{"formula": "alpha-quartz silica", "sg": "P3₂21", "case": "platinum at an interstitial site, charge -1, spin 1/2, about C1 symmetry, nucleus: O with 2 Si at 1.61 to 1.72 Å, 2.84 Å from the atom with the most spin", "xc": "HSE06 hybrid DFT", "remark": "this charge is never the stable one", "local p-channel spin population (PAW-sphere projection) [electrons]": 0.036}
{"formula": "monoclinic HfO2", "sg": "P21/c", "case": "Si on Hf's site next to interstitial N, charge 0, spin 1/2, about C1 symmetry, nucleus: O with 1 Si at 1.85 Å and 3 Hf at 2.21 to 2.49 Å, 2.68 Å from the atom with the most spin", "xc": "HSE06 hybrid DFT", "remark": "this charge is never the stable one", "local p-channel spin population (PAW-sphere projection) [electrons]": 0.009}
{"formula": "beta-silicon nitride", "sg": "P6₃/m", "case": "platinum replacing silicon, charge -3, spin 1/2, about C1 symmetry, nucleus: N with 3 Si at 1.70 to 1.82 Å, 3.02 Å from the atom with the most spin", "xc": "HSE06 hybrid DFT", "local p-channel spin population (PAW-sphere projection) [electrons]": 0.006}